DFT results

| compound | system | theory | remark | result |
|---|---|---|---|---|
| amorphous Al2O3 with 7.2 F per nm² | reaction Al* + 3 F* + 3 H2(g) → Al vacancy + AlH3(g) + 3 HF(g) at a top Al atom (originally bonded to 2 O and 2 F), 1.11 nm² cell | HSE06-D3(BJ)//r2SCAN+rVV10 | r2SCAN+rVV10 missed its lab check on which materials etch; one patch of a glass that a learned potential made; the surface is metastable, as it has a lower form | total reaction energy per atom removed 8.03 eV |
| Cd single atom on suspended monolayer h-BN containing a four-atom vacancy cluster (N + 3 nearest neighbours) | - | HSE06+rVV10 on r2SCAN+rVV10 geometries | the same calculation in r2SCAN+rVV10 missed its lab check | binding strength at the deepest site, measured from the isolated atom (positive if bound) 3.78 eV; relative energy of the deepest site (zero: adatom on pristine sheet) -3.61 eV |
| O⁺ fragment ion production via e⁻ + CrO2Br2 → CrOBr2 + O⁺ + 2e⁻ in the gas phase | - | B2GP-PLYP-D3(BJ)//ωB97X-D3(BJ) | not checked against measurements; the double hybrid and the other functionals disagree; spin-contaminated | thermodynamic threshold energy at 0 K 19.71 eV |
| gaseous TiCl3(NSi2H6)⁻ | doublet, anion of: trichloro(disilylamido)titanium | ωB97X-D3(BJ) | - | ZPE 1.650 eV |